Computed values

rev-vdW-DF2 predicts that I elimination from adsorbed SiH₂I₂ to adsorbed SiH₂I on Si-terminated PtSi(011) (lattice axes b < a < c) carrying 5.1 F/nm² (periodic surface cell of 1.58 square nanometres) (remark: the barrier may be too high, as the path starts above the reactants' lowest state; the surface itself rearranges; the layer rearranges into a higher form than its reference, and a lower one may exist) has a r(Si···I) of the scissile bond in the transition structure of 2.91 Å, an absolute value of the transition-state imaginary frequency, frozen slab of 256 cm^-1, a Q_ads^TS (Bader, net) of 0.17 e and a ΔZPE‡ (forward) of -0.04 eV.

r2SCAN on HSE06 geometries gives the point defect Znᵢ in zincblende Si₀.₅Ge₀.₅ [No. 216] (an ordered alloy, charge +1, spin 1/2, about Td symmetry, nucleus: Si with 4 Ge at 2.40 Å, 9.91 Å from the atom with the most spin, mean of 12 alike) (remark: the isotropic part lacks core polarization) a ²⁹Si Fermi contact term of -3.87 MHz and an axial component b of the ²⁹Si hyperfine tensor (A∥ = a + 2b) of -0.43 MHz.

HSE06 ΔSCF on r2SCAN geometries gives a Ga atom (neighbours O at 1.76, 1.83 and 1.92 Å; H at 1.67 Å; nearest metal Ga at 3.07 Å; 1.67 Å from the defect) at an O vacancy holding one H (charge +1; as H on metal; the missing O was bonded to 1 In and 2 Ga; nearest metals Ga at 1.6 Å, Ga at 2.0 Å, In at 2.5 Å, Ga at 3.3 Å and Ga at 3.6 Å) in amorphous In-Ga oxide (In:Ga = 1:5) (remark: not checked against measurements; a learned potential made the glass; without the cell's charged background, about 0.2 eV higher per unit of positive charge) a Ga 2p core-level shift (CLS) from the mean Ga binding energy in the pristine film of -0.12 eV.

HISS gives the V_O + 2F defect close to the orthorhombic Hf₀.₅Zr₀.₅O₂(100)/amorphous Al₂O₃ interface (0.0 Å into the a-Al₂O₃ from interface 1) (remark: one site in one model; a lower structure may be missing; includes a wider rearrangement of the stack; not checked against measurements) a binding energy of 2 F relative to free atoms (positive = bound), in charge state +2 before and after of 6.06 eV and a binding energy (positive if bound) relative to 2 free F atoms (Fermi level at the VBM of orthorhombic Hf0.5Zr0.5O2) of 6.06 eV.

binary-encounter-Bethe (BEB) theory on G0W0 levels//ωB97X-D3(BJ) predicts that gaseous Sn(nBu)Cl3 (name: butyltrichlorotin) (remark: not checked against measurements) has an energy of the electron-impact ionisation cross-section maximum of 69 eV.

DFT-PBEsol gives the band of the S-H stretch of weakly hydrogen-bonded SH bonded to Si and Zn (one mode per cell) at the reacting site after the step S-H* + SiMe3(NMe2) → S-SiMe3* + HNMe2 on zinc-blende ZnS(110) slab bearing two intact H₂S, one SH and one H for every three surface Zn atoms (slab model with a cell area of 1.2 nm²) (remark: not checked against measurements; the product may have lower forms) an IR intensity per cell with the field normal to the surface of 19 km/mol.

RPBE at r2SCAN's lattice gives the C_{As}-v_{As} associate in cubic AlAs (charge +2, Cs symmetry, local vibrational mode: the 3rd highest of 8, mainly a stretch of Al-C) (remark: the structure may be metastable in r2SCAN) a harmonic frequency calculated in the 64-atom host supercell with one k-point of 564 cm^-1.

LAK ΔSCF on r2SCAN geometries gives a Ga atom (with a share of the trapped electrons; neighbours O at 1.85, 1.90 and 1.93 Å; nearest metal Ga at 2.47 Å; 3.62 Å from the defect) at interstitial H (charge -1; as a hydroxyl; nearest metals Ga at 2.4 Å, Ga at 2.4 Å, Ga at 2.6 Å, Ga at 2.6 Å and Ga at 2.6 Å) in amorphous Ga2O3 (remark: not checked against measurements; a learned potential made the glass; metals trap two of the electrons; includes a lasting rearrangement of the glass; without the cell's charged background, about 0.2 eV higher per unit of positive charge) a Ga 2p core-level shift (CLS) from the mean Ga binding energy in the pristine film of -0.87 eV.

DD-PBE0 on HSE06 geometries predicts that the point defect Ni_{Al} in wurtzite AlN (charge +1, spin 1, about C3v symmetry, nucleus: Al with 4 N at 1.88 to 1.90 Å, 3.14 Å from the atom with the most spin, mean of 6 alike) (remark: may be spin-contaminated; the isotropic part lacks core polarization) has a ²⁷Al isotropic hyperfine coupling constant of 2.22 MHz and a ²⁷Al anisotropic hyperfine constant b (A∥ = a + 2b) of 1.01 MHz.

DFT-PBEsol gives P at the Cu(111)/TiN(111) coincidence interface with Ti-terminated TiN (areal solute density 1/0.66 nm⁻², commensurate 4:3 surface cells, θ = 30°, ε(TiN) = -2.4%, -2.4%) (remark: not checked against measurements; an idealized interface, with no sites tried inside the TiN) a solute segregation energy to the lowest-energy site from a substitutional site in bulk Cu (negative if bound) of -0.88 eV.

r2SCAN+rVV10 predicts that a restructured form of adsorbate-free C54-TiSi₂(001) after adsorbing 7.7 Br per nm² (in-plane supercell area: 1.57 nm2) (remark: a rebuilt layer, which a real surface needn't reach) has a mean net atomic charge (Bader) before modification, surface Ti that gains 1 added Br neighbours of 1.23 e, a mean net atomic charge (Bader) after modification, surface Ti with 1 added Br neighbors of 1.37 e, an average bond length d_avg of unbroken back bonds to Si and Ti (pre-modification, surface Ti that bonds to 1 added Br) of 2.632 Å and a ⟨d⟩ after modification (intact back bonds to Si and Ti, surface Ti with 1 added Br) of 2.733 Å.

DFT-HSE06 predicts that the point defect Al_{Y} in C-type Y₂O₃ (charge -1, spin 1/2, on the Y site with 6 O at a mean 2.28 Å, about C1 symmetry, nucleus: O with 4 Y at 2.21 to 2.37 Å, 2.37 Å from the atom with the most spin) has a ¹⁷O A-tensor eigenvalue of smallest magnitude of -13.1 MHz, an intermediate-magnitude principal value of the ¹⁷O hyperfine tensor of -13.4 MHz, a largest-magnitude principal value of the ¹⁷O hyperfine tensor of -21.6 MHz and a core-polarization contribution to the ¹⁷O isotropic hyperfine coupling constant of 1.67 MHz.

r2SCAN with a full core hole gives the mean spectrum of 64 random O atoms in amorphous mixed oxide of indium, gallium and zinc in the atomic proportions 1:4:1 (defects: none, broadening: 1 eV, energy calibration: ZnO peak (expt.)) (remark: not checked against measurements; a learned potential made the glass) an O K-edge peak absorption cross section (single peak) of 1.02 Mb.

HSE06-D3(BJ)//r2SCAN+rVV10 with a ωB97M-V cluster correction predicts that the etch step (*O)3Si(OH) + H2O(g) → (*O)2Si(OH)2 + *OH (H2O breaking the Si-O back bond) on a-SiO₂ slab carrying 1.4 free OH per nm² of surface (scission of the 1.66 Å bond at the Si with starting Si-O bonds of 1.62, 1.63, 1.65 and 1.66 Å, in-plane cell area 1.45 nm²) (remark: not checked against measurements; one patch of a glass that a learned potential made; one site of one small amorphous model; the surface is metastable, as it has a lower form) has an adsorption energy ΔE_ads of the unreacted species (more negative = more strongly bound) of -0.70 eV and an E(product) − E(separated reactants) of -1.70 eV.

ωB97X-D3(BJ) gives the gas-phase protolysis WCl4F + HF → WCl3F2 + HCl a length of the new tungsten–fluorine bond in the first reaction product of 1.82 Å, a W–F Mayer bond order in the first product (new bond) of 1.10, a Hirshfeld charge q(W) in the first product of 0.70 e, an interatomic distance R(H-Cl) of the newly created bond in the second product of 1.28 Å and a MBO(H–Cl) for the new bond in the second product of 0.99.

HSE06-D3(BJ) on r2SCAN+rVV10 geometries gives an antiparallel bilayer of CdI2-type ZnBr2 on SnSe2 sliding from AbC AcB to AbC BaC stacking (bottom-up stacking notation, uppercase anions, strained into a commensurate 1×1 cell) (remark: not checked against measurements) a change in the potential step ΔV = V(vacuum above) − V(vacuum below) of -9.5 mV and a switchable out-of-plane polarization P_2D (half the absolute change in dipole per area) of 0.042 pC/m.

HSE06 ΔSCF on r2SCAN geometries predicts that the N_{O}-Sr_{Hf} associate in monoclinic HfO₂ [No. 14] (charge -1, on the O site with 3 Hf at 2.04 to 2.14 Å, atom: Hf with 6 O at 1.96 to 2.40 Å and 1 N at 2.10 Å, 2.1 Å from the defect) (remark: such values missed their lab check, which had only other elements; the frozen core may make Hf's shifts 10 to 20% too large) has a Hf 4f binding energy shift with respect to the pristine bulk of -0.63 eV.

PBEsol on r2SCAN geometries gives an additional Ir atom in BPSG containing three B and two P atoms for every 14 Si atoms (charge state q = +2, electron chemical potential at midgap, average over the cells' most stable sites) (remark: not checked against measurements; the glass is a bond-switching model) a solution energy with respect to elemental bulk Ir of 7.58 eV and a solution energy relative to a free Ir atom of -0.80 eV.

rev-vdW-DF2 predicts that the band of the antisymmetric N-C stretch of CH3 bonded to N (one mode per cell) at the reacting site after the step SiMe3(NMe2) → SiMe3* + NMe2* on bare GaN(10-10) (1.0 nm² cell) (remark: not checked against measurements; the product may have lower forms) has an IR intensity per cell with the field normal to the surface of 0.0 km/mol.

DFT (LDA) predicts that (Mg, Ge)-codoped GaN in the rocksalt structure (4.17% and 4.17% of cation sites, respectively) (σ = 0, single SQS configuration, Ga₄₄Mg₂Ge₂N₄₈) (remark: not checked against measurements) has an a lattice parameter of 4.186 Å.

LAK on r2SCAN geometries gives an In atom (neighbours O at 2.11, 2.14 and 2.19 Å; H at 1.91 Å; nearest metal Zn at 3.06 Å; 1.91 Å from the defect) with the most spin in its sphere at an O vacancy with one H 3.6 Å away (charge 0; as H on metal; the missing O was bonded to 3 In; the metals nearest to the vacant site are In at 2.0 Å, In at 2.0 Å, In at 2.7 Å, In at 3.4 Å and In at 3.5 Å) in indium zinc oxide (amorphous, 2 In per 1 Zn) (remark: a learned potential made the glass; it may ionize in a larger cell; this form is never the stable one in HSE06) an atomic s spin population ρ_s in the PAW sphere of 0.088 electrons, a n_p↑ − n_p↓ within the atomic PAW sphere of 0.094 electrons and a d-orbital spin population in the atom's PAW sphere of 0.000 electrons.

rev-vdW-DF2 gives CH3CH(CH3)NH2 adsorbed on Al-terminated Ni2Al3(10-11) (remark: this method missed its lab check) an adsorption energy, with more negative values meaning stronger binding of -1.36 eV and a formation energy referenced to gas-phase CH₄, NH₃ and H₂ of 0.72 eV.

PBEsol on r2SCAN geometries gives Y on Ti's site in amorphous Ti38B25N37 (mean over sites) (remark: not checked against measurements; a learned potential made the glass; sites were chosen for an easy hop of the host's atom) an energy barrier for hopping into an adjacent Ti vacancy of 0.30 eV.

r2SCAN+rVV10 predicts that one N2 molecule in amorphous La2Si2O7 (at one cell's bottleneck, in a ring of 4 La, 1 Si and 5 O atoms, centred 0.95 Å from the nearest atom of the undisturbed glass, closest contact N to O 2.40 Å, at the transition state) (remark: a learned potential made the glass; bonds of the glass change; a lower path may be missing) has a harmonic vibrational frequency of the guest's highest mode with the glass atoms frozen of 2370 cm^-1, a harmonic vibrational frequency of the guest's 2nd highest mode with the glass atoms frozen of 350 cm^-1, a harmonic wavenumber ν̃ of the 3rd highest guest mode in a rigid glass matrix of 290 cm^-1, a 4th highest harmonic normal-mode frequency of the gas species with the glass network fixed of 270 cm^-1 and a 5th highest harmonic normal-mode frequency of the gas species with the glass network fixed of 250 cm^-1.

DD-RSH-CAM gives the point defect Pb_{Nb} in B-Nb₂O₅ a nearest-neighbour Pb–O distance, charge state +1 of 2.08 Å, an off-center displacement of Pb (charge state +1) of 0.13 Å, a nearest-neighbour Pb–O distance, charge state 0 of 2.07 Å, an off-center displacement of Pb (charge state 0) of 0.17 Å, a nearest-neighbour Pb–O distance, charge state -1 of 2.03 Å and an off-center displacement of Pb (charge state -1) of 0.07 Å.

DFT-r2SCAN gives GaSb (F-43m) with Sn on 3.12% of the Ga sites (5.5×10²⁰ cm⁻³) (periodic array of neutral dopants, at the undoped r2SCAN+rVV10 lattice, no spin-orbit coupling) (remark: not checked against measurements) a free-electron-to-donor ratio n/N_D of 1.

DFT-r2SCAN gives Zr substituting for Rh at the Σ3 (112)[1-10] symmetric tilt grain boundary in RhAl with the CsCl structure (solute on the roomiest Rh site, 0.87 nm² of boundary per solute atom) (remark: not checked against measurements) an energy change on moving the solute from a substitutional site in bulk RhAl to the segregation site of -1.39 eV.

r2SCAN+rVV10 gives a cluster of 4 Fe atoms on the bare MgO(100) surface (lowest-energy structure lying parallel to the surface) a shortest intracluster Fe–Fe distance of 2.28 Å, a distance to the nearest surface O atom of 2.02 Å, a cluster net charge from Bader analysis of -0.18 e, a total Hirshfeld spin moment of the cluster of 13.6 Bohr magnetons and an E_adh (vs. isolated cluster at its as-adsorbed geometry, positive if bound) of 3.38 eV.

r2SCAN+rVV10 gives an orthorhombic (Pca2_1) Hf₀.₅Zr₀.₅O₂(001) ferroelectric capacitor with N-terminated TiN(111) electrodes at zero bias (NaCl-type TiN strained onto a cation-ordered film of 6 cation planes, sharp-interface monodomain model, polarization relative to the cubic CaF₂-type structure) (remark: not checked against measurements; rough, as the film has no bulk-like middle; an electrode reconstructed) a ratio of the out-of-plane polarization in the middle of the film to that of the bulk of 130 %.

r2SCAN+rVV10 predicts that a neutral Si atom on P's site in clean InP(110) (1.47 nm² cell) (remark: this method missed its lab check) has a segregation energy, 6th atomic layer → first (top) atomic layer (negative = favourable) of -0.43 eV, an energy change on moving the atom from the sixth layer to the second layer of -0.14 eV, an E_seg (layer 6 → layer 3), negative if favorable of -0.07 eV and a segregation energy from layer 6 to layer 4, negative if favorable of -0.04 eV.

harmonic transition-state theory on r2SCAN+rVV10//rev-vdW-DF2 predicts that c-[CH(O)CHCHCHCHCH]* + O* → c-[CCHCH(O)CHCHCH]* + OH* on W(110) (remark: the same calculation in rev-vdW-DF2 missed its lab check on barriers) has a log10 of the forward rate constant in s⁻¹ at 200 °C, per site at unit coverages of -3.2, a log10 of the forward rate constant in s⁻¹ at 300 °C, per site at unit coverages of -0.4, a log10 of the forward rate constant in s⁻¹ at 400 °C, per site at unit coverages of 1.7 and a common logarithm of the rate constant of the back reaction in s⁻¹ per site, at 300 °C and unit coverages of 6.1.

DFT-r2SCAN predicts that P-4m2 InAlP₂ doped with 1.4×10²¹ cm⁻³ C (12.5% of the In sites) (ordered-alloy crystal, periodically repeated neutral dopant, fixed undoped r2SCAN cell, mirror-only (m) site, no spin–orbit coupling) (remark: not checked against measurements; another form is close in energy, and other methods may prefer it) has a calculated centre of gravity of the minority-spin impurity band in the band gap above the top of the valence band of 1.38 eV, a calculated bottom of the dopant-induced minority-spin band in the bandgap, referenced to the top of the valence band of 1.06 eV, a calculated energy above E_v of the top of the minority-spin impurity band in the band gap of 1.50 eV, a band filling of the minority-spin impurity states in the gap of 0.0 %, a C-projected weight of the in-gap impurity band (minority spin) of 31 % and a degree of localisation of the minority-spin in-gap impurity band on the atoms neighbouring C of 20 %.